[r²SCAN] PtCaP₆ (space group C2/m, monoclinic): mean distance from the Ca site to its 6 nearest neighbours = 3.034 Å
[r²SCAN] BaCaTiSe4 (space group P21/m): mean distance from the Ca site to its 6 nearest neighbours = 3.072 Å
[r²SCAN] TaCa₂N₃ (space group C2/m, monoclinic): mean distance from the Ca site to its 6 nearest neighbours = 2.456 Å